Calculations on CdPb<sub>4</sub>S<sub>4</sub>Se (R3m) (with the lattice vectors of MgPb<sub>4</sub>S<sub>4</sub>Se) with r2SCAN yield a m<sub>h</sub>* (harmonic average over directions) of 0.241 m_0.
With HSE06, we obtain for Sc5Sb4Se (I4/m) (+1.5% uniaxial strain along [100]) a mean density of states in a window of roughly ±0.2 eV centred on E<sub>F</sub> of 0.207 states/eV per atom.
Calculations on CrGa (P4/nmm) with r2SCAN yield a formation energy per atom of 0.16 eV per atom.
Calculations on Ta<sub>2</sub>HfGe<sub>3</sub>C<sub>6</sub> (P3m1) with r2SCAN yield a bulk modulus B of 180 GPa.